1. SnGe7 (P3m1), Bi(Sn) center, 1-in-4 replacement: PET-OMat-S (machine-learned potential) energy of substitution 0.6 eV
2. HfTeSe (P3m1), Cl(Se) center, 1-in-9 replacement: PET-MAD-S 1.6 (machine-learned potential) (remark: doubtful: it includes the strain energy of another functional's geometry) energy of substitution -0.4 eV
3. CuTi2S4 (I41/amd), Sn substituting for Ti, 1 in 8: MACE-MPA-0 (machine-learned potential) energy of substitution 2.7 eV
4. In5GaN6 (P31m), Sn(In) center (site 2 of 2), 1-in-15 replacement: MS2 (remark: doubtful: it includes the strain energy of another functional's geometry) energy of substitution 0.1 eV
5. Cd5ZnSe6 (R3), In(Cd) center (site 2 of 3), 1-in-10 replacement: SevenNet-0+D3(BJ) (machine-learned potential) energy of substitution 0.1 eV
6. Cu2CdSiSe4 (I-4), In(Cd) center, 1-in-4 replacement: SevenNet-l3i5+D3(BJ) (machine-learned potential) energy of substitution 0.2 eV
7. Mo4AlS8 (I-4m2), Br(S) center (3-fold site), 1-in-16 replacement: GGA-PBEsol energy of substitution 0.6 eV
8. minrecordite (CaZnC2O6), B(C) center, 1-in-8 replacement: GGA-PBEsol energy of substitution -0.6 eV
9. Hf2TiVN4 (P2/m), Bi(V) center, 1-in-4 replacement: GGA-PBEsol (remark: doubtful: it includes the strain energy of another functional's geometry) energy of substitution 7.3 eV
10. W2AlGaB2 (C2), Zn(Al) center, 1-in-5 replacement: r²SCAN energy of substitution 0.5 eV
11. Sn2Si3C4Ge (P3m1), B(C) center (next to 3 Si and 1 Sn), 1-in-16 replacement: GGA-PBE (remark: doubtful) energy of substitution -1.3 eV
12. Ge5Si7 (P3m1), Al(Si) center (site 4 of 7), 1-in-21 replacement: PET-OMat-S (machine-learned potential) energy of substitution 0.4 eV